Within LDA, wurtzite AsIn (P63mc, No. 186) is found to have a Hill shear modulus of 27.60 GPa, a VRH Young's modulus of 71.93 GPa, an elastic constant C11 of 100.7 GPa, an elastic constant C12 of 46.01 GPa, an elastic constant C13 of 33.91 GPa and an elastic constant C33 of 118.3 GPa. Experimentally, AsIn (F-43m) has a shear modulus of 28 GPa and a Young's modulus of 74 GPa.
the V-Pd-Pt compound VPdPt (Pmmn, No. 59) (2/2 SL) was studied in PET-MAD-S 1.6 (machine-learned potential), where its Hill shear modulus equals 88.22 GPa, its VRH Young's modulus equals 231.2 GPa, its Poisson's ratio (Hill) equals 0.310, its aggregate compressional wave velocity V_P equals 4.843 km/s, its transverse acoustic velocity v_T in polycrystalline form equals 2.540 km/s and its θ_D from the mean sound velocity equals 348.7 K.
FeIrLa2Pd2Sb4 (P21/m, No. 11) (2/2 SL) was studied in MACE-MPA-0 (machine-learned potential), where its Hill shear modulus equals 20.38 GPa, its VRH Young's modulus equals 57.16 GPa, its Poisson's ratio (Hill) equals 0.403, its aggregate compressional wave velocity V_P equals 3.681 km/s, its transverse acoustic velocity v_T in polycrystalline form equals 1.487 km/s and its θ_D from the mean sound velocity equals 178.7 K.
Within SevenNet-0 (machine-learned potential), magnesium titanium oxide (MgTiO3) (Cmcm, No. 63) is found to have a Hill shear modulus of 46.76 GPa, a VRH Young's modulus of 127.6 GPa, a largest normal-mode wavenumber at the simulation cell's Brillouin-zone center of 665.9 cm⁻¹, a Poisson's ratio (Hill) of 0.364, an aggregate compressional wave velocity V_P of 7.359 km/s and a transverse acoustic velocity v_T in polycrystalline form of 3.402 km/s. When MgTiO3 (ilmenite structure, R-3) is measured, the longitudinal speed of sound is 8.38 km/s (polycrystal) and the transverse speed of sound is 4.49 km/s (polycrystal).
the Au-In-Sn compound Au2InSn (P-6m2, No. 187) (3/3 SL) was studied in PBEsol (remark: doubtful: differences from other cells or methods may come from unequal k-meshes, smearings or other settings), where its Hill shear modulus equals 24.26 GPa and its VRH Young's modulus equals 66.81 GPa.
strontium iron bismuth nitride (Sr2Fe2Bi2N) (C2/m, No. 12) was studied in PET-OMat-S (machine-learned potential) (remark: not the ground state), where its Hill shear modulus equals 19.12 GPa, its VRH Young's modulus equals 50.35 GPa, its largest normal-mode wavenumber at the simulation cell's Brillouin-zone center equals 878.0 cm⁻¹, its Poisson's ratio (Hill) equals 0.317, its aggregate compressional wave velocity V_P equals 3.116 km/s and its transverse acoustic velocity v_T in polycrystalline form equals 1.614 km/s.
Within EAM (force field), Pt2Al (I4/mmm) (remark: doubtful: it relaxed to a cell whose proportions differ from the given one's by over 8%) is found to have a Hill shear modulus of 52.93 GPa, a VRH Young's modulus of 145.7 GPa, an elastic constant C11 of 308.6 GPa, an elastic constant C12 of 160.5 GPa, an elastic constant C13 of 166.7 GPa and an elastic constant C33 of 208.1 GPa.
Within MACE-MPA-0 (machine-learned potential), the Ag-Ni-In compound AgNiIn2 (P-6m2, No. 187) is found to have a Hill shear modulus of 7.89 GPa, a VRH Young's modulus of 22.76 GPa, an elastic constant C11 of 67.24 GPa, an elastic constant C12 of 64.25 GPa, an elastic constant C13 of 54.66 GPa and an elastic constant C33 of 133.9 GPa.
Within SevenNet-l3i5 (machine-learned potential), the Sr-Al-Sn compound Sr2Al2Sn3 (C2/m, No. 12) is found to have a Hill shear modulus of 12.90 GPa, a VRH Young's modulus of 34.53 GPa, a largest normal-mode wavenumber at the simulation cell's Brillouin-zone center of 233.9 cm⁻¹, a Poisson's ratio (Hill) of 0.338, an aggregate compressional wave velocity V_P of 3.271 km/s and a transverse acoustic velocity v_T in polycrystalline form of 1.616 km/s.
the Co-Ni-Pt compound Co4NiPt (Pmn21, No. 31) (2/2 SL) was studied in EAM (force field), where its Hill shear modulus equals 58.71 GPa, its VRH Young's modulus equals 159.3 GPa, its largest normal-mode wavenumber at the simulation cell's Brillouin-zone center equals 297.3 cm⁻¹, its Poisson's ratio (Hill) equals 0.357, its aggregate compressional wave velocity V_P equals 4.732 km/s and its transverse acoustic velocity v_T in polycrystalline form equals 2.234 km/s.
Within SevenNet-0 (machine-learned potential), the Mo-Ir-Co compound MoIrCo2 (Ama2, No. 40) is found to have a Hill shear modulus of 53.58 GPa, a VRH Young's modulus of 150.2 GPa, a Poisson's ratio (Hill) of 0.401, an aggregate compressional wave velocity V_P of 4.950 km/s, a transverse acoustic velocity v_T in polycrystalline form of 2.009 km/s and a θ_D from the mean sound velocity of 290.3 K.
the Li-Cd-Ag compound Li2Cd2Ag (P4/m, No. 83) (1/1 SL) was studied in PET-MAD-S 1.6 (machine-learned potential), where its Hill shear modulus equals 15.20 GPa, its VRH Young's modulus equals 40.64 GPa, its Poisson's ratio (Hill) equals 0.337, its aggregate compressional wave velocity V_P equals 3.082 km/s, its transverse acoustic velocity v_T in polycrystalline form equals 1.528 km/s and its θ_D from the mean sound velocity equals 196.0 K.